an additional rhodium atom in the amorphous Al3O3N matrix (in the +2 charge state, mean over the most stable site of each cell) was studied in r²SCAN (remark: this method missed its lab check; a learned potential made the glass), where its distance between Rh and the closest atom equals 2.04 Å.